{"formula": "HgB2C8N8", "sg": "P-3m1", "case": "in the unit cell of ZnB2C8N8", "xc": "PET-MAD-S 1.6+D3(BJ) (machine-learned potential)", "elastic constant C44 [GPa]": 10.17, "Poisson's ratio (Hill average)": 0.387}
{"formula": "Ni4HfS4", "sg": "I-42m", "xc": "SevenNet-l3i5 (machine-learned potential)", "elastic constant C44 [GPa]": 7.86, "Poisson's ratio (Hill average)": 0.421, "longitudinal speed of sound in a polycrystal [km/s]": 4.367, "transverse speed of sound in a polycrystal [km/s]": 1.609, "elastic Debye temperature [K]": 213.6}
{"formula": "SnNb3Te6", "sg": "P6_322", "xc": "MACE-MPA-0 (machine-learned potential)", "elastic constant C44 [GPa]": 15.66, "Poisson's ratio (Hill average)": 0.245, "longitudinal speed of sound in a polycrystal [km/s]": 3.057, "transverse speed of sound in a polycrystal [km/s]": 1.777, "elastic Debye temperature [K]": 190.8}
{"formula": "SrZrSO6", "sg": "P312", "xc": "PET-OMat-S (machine-learned potential)", "elastic constant C44 [GPa]": 34.09, "Poisson's ratio (Hill average)": 0.303, "longitudinal speed of sound in a polycrystal [km/s]": 6.212, "transverse speed of sound in a polycrystal [km/s]": 3.304, "elastic Debye temperature [K]": 462.0}
{"formula": "Y4Eu4Ba", "sg": "I4/mmm", "xc": "SevenNet-0 (machine-learned potential)", "elastic constant C44 [GPa]": 8.92, "Poisson's ratio (Hill average)": 0.348, "longitudinal speed of sound in a polycrystal [km/s]": 2.432, "transverse speed of sound in a polycrystal [km/s]": 1.174, "elastic Debye temperature [K]": 116.0}
{"formula": "Co4Mn3Si", "sg": "P4/mmm", "xc": "SevenNet-l3i5 (machine-learned potential)", "remark": "doubtful: it relaxed to a cell whose proportions differ from the given one's by over 8%", "elastic constant C44 [GPa]": 185.1, "Poisson's ratio (Hill average)": 0.297, "longitudinal speed of sound in a polycrystal [km/s]": 5.705, "transverse speed of sound in a polycrystal [km/s]": 3.067, "elastic Debye temperature [K]": 458.4}
{"formula": "Au3K2FrSb2", "sg": "R-3m", "xc": "PET-MAD-S 1.6 (machine-learned potential)", "elastic constant C44 [GPa]": 13.91, "Poisson's ratio (Hill average)": 0.318, "longitudinal speed of sound in a polycrystal [km/s]": 2.281, "transverse speed of sound in a polycrystal [km/s]": 1.177, "elastic Debye temperature [K]": 122.3}
{"formula": "Mg4RbAs3", "sg": "P4/mmm", "xc": "PET-OMAD-S+D3(BJ) (machine-learned potential)", "elastic constant C44 [GPa]": 14.35, "Poisson's ratio (Hill average)": 0.221}
{"formula": "C4H12Br2CuN20", "sg": "P4nc", "case": "on the lattice of C4H12Cl2CuN20", "xc": "r2SCAN+D3(BJ)", "elastic constant C44 [GPa]": 10.80, "largest spin moment on one atom [μB]": 0.690, "Poisson's ratio (Hill average)": 0.327, "longitudinal speed of sound in a polycrystal [km/s]": 4.301, "transverse speed of sound in a polycrystal [km/s]": 2.183, "elastic Debye temperature [K]": 338.8}
{"formula": "CuIr8", "sg": "I4/mmm", "xc": "GFN1-xTB (tight binding)", "elastic constant C44 [GPa]": 59.12, "Poisson's ratio (Hill average)": 0.331, "longitudinal speed of sound in a polycrystal [km/s]": 3.628, "transverse speed of sound in a polycrystal [km/s]": 1.823, "elastic Debye temperature [K]": 245.3}
{"formula": "MgLi2SiS4", "sg": "I-42m", "xc": "MACE-MPA-0 (machine-learned potential)", "elastic constant C44 [GPa]": 24.78, "Poisson's ratio (Hill average)": 0.295, "longitudinal speed of sound in a polycrystal [km/s]": 5.827, "transverse speed of sound in a polycrystal [km/s]": 3.140, "elastic Debye temperature [K]": 383.1}
{"formula": "CuNi2InSb", "sg": "P3m1", "xc": "PET-OMat-S (machine-learned potential)", "elastic constant C44 [GPa]": 44.37, "Poisson's ratio (Hill average)": 0.322, "longitudinal speed of sound in a polycrystal [km/s]": 4.477, "transverse speed of sound in a polycrystal [km/s]": 2.294, "elastic Debye temperature [K]": 302.2}
{"formula": "Pd9MnV2", "sg": "P4/mmm", "case": "in the unit cell of Nb2MnPd9", "xc": "PET-OMat-S (machine-learned potential)", "elastic constant C44 [GPa]": 79.62, "Poisson's ratio (Hill average)": 0.291, "longitudinal speed of sound in a polycrystal [km/s]": 4.607, "transverse speed of sound in a polycrystal [km/s]": 2.502, "elastic Debye temperature [K]": 333.0}
{"formula": "AlRh2Nb2Sb", "sg": "I-42d", "xc": "PET-OMAD-S (machine-learned potential)", "elastic constant C44 [GPa]": 83.70, "Poisson's ratio (Hill average)": 0.299, "longitudinal speed of sound in a polycrystal [km/s]": 5.923, "transverse speed of sound in a polycrystal [km/s]": 3.170, "elastic Debye temperature [K]": 399.5}
{"formula": "In2AsBi", "sg": "I-42d", "xc": "SevenNet-0 (machine-learned potential)", "elastic constant C44 [GPa]": 11.65, "Poisson's ratio (Hill average)": 0.369, "longitudinal speed of sound in a polycrystal [km/s]": 2.818, "transverse speed of sound in a polycrystal [km/s]": 1.284, "elastic Debye temperature [K]": 132.2}
{"formula": "Hg4Mg3Se7", "sg": "R3m", "xc": "r2SCAN meta-GGA", "elastic constant C44 [GPa]": 13.14, "Poisson's ratio (Hill average)": 0.363, "longitudinal speed of sound in a polycrystal [km/s]": 3.404, "transverse speed of sound in a polycrystal [km/s]": 1.579, "elastic Debye temperature [K]": 174.0}